DFT results

boron substituting for silicon near the interface of amorphous SiO2 on amorphous InGaZnO4, model 2, a-SiO2 side of interface 1, d = 3.0 Å by HISS (remark: one site in one model; shallow levels aren't counted; includes a wider rearrangement of the stack) => thermodynamically stable charge state with EF at the valence band maximum of amorphous InGaZnO4 1 e, q at EF = E_CBM of amorphous InGaZnO4 -1 e